Simulation summary

With r2SCAN, we obtain for TiHf<sub>5</sub>Si<sub>6</sub> in C2 an average nearest-neighbor distance around Ti (CN = 7) of 2.709 Å and an average nearest-neighbor distance around Hf (CN = 7) of 2.740 Å.